First-principles data

reaction Hf(N(CH3)2)2N* → Hf(N(CH3)2)2* + N* on Hf/N-terminated HfN(100); optB88-vdW//rev-vdW-DF2 (remark: this method puts whole depositions too far uphill; the program warned about an electronic state); reaction energy with each species adsorbed separately: 2.50 eV
CH3CHC(C)O* + O* -> CH2CHC(C)O* + OH* on Ru (10-15); RPBE//rev-vdW-DF2 (remark: not checked against measurements); reaction energy with each species adsorbed separately: 0.25 eV
CH3CH2CH2* → CH3CH2CH* + H* on Rh(211); rev-vdW-DF2 (remark: not checked against measurements); reaction energy with each species adsorbed separately: -0.20 eV
the reaction CCHC(O)CHCC* → CCCHCO* + CHC* on Mo(110); r2SCAN+rVV10//rev-vdW-DF2 (remark: not checked against measurements); reaction energy with each species adsorbed separately: -0.47 eV
SiF2CH3* → SiFCH3* + F* step on ruthenium/silicon-terminated CsCl-type RuSi(110); optB88-vdW//rev-vdW-DF2 (remark: not checked against measurements); reaction energy with each species adsorbed separately: 0.51 eV
amorphous HfO2 with 6.7×10¹⁴ OH/cm², reaction Hf(NMe2)4 → HfC8H24N4(H)* (in which the surface's O-H bond parts, with what it took from the surface in brackets; Hf(NMe2)4 = tetrakis(dimethylamido)hafnium) at a full inhibitor layer of butanethiol (bound by BuSH + OH* → C4H9S* + H2O; 3.3 per nm²), less one molecule per cell,, in-plane cell area 1.19 nm²; HSE06-D3(BJ)//r2SCAN+rVV10 (remark: not checked against measurements; one patch of a glass that a learned potential made); ΔE_rxn (separated reactants → adsorbed products): -2.03 eV
decomposition of Si2H6* into SiH3SiH2* and H* over Si-terminated C54 TiSi2(111) with N(CH3)2 preadsorbed at 3.7 × 10¹⁴ cm⁻², slab cell with a surface area of 1.36 nm²; RPBE//rev-vdW-DF2 (remark: not checked against measurements; an adsorbed state may be short-lived; it may split as it lands); reaction energy with each species adsorbed separately: 0.44 eV
reaction HMe-amd* → Me-amd* + H* on Al/Sc-terminated Al3Sc(111), HMe-amd: N,N'-dimethylacetamidine, Me-amd: N,N'-dimethylacetamidinate; optB88-vdW//rev-vdW-DF2 (remark: not checked against measurements); reaction energy with each species adsorbed separately: -0.60 eV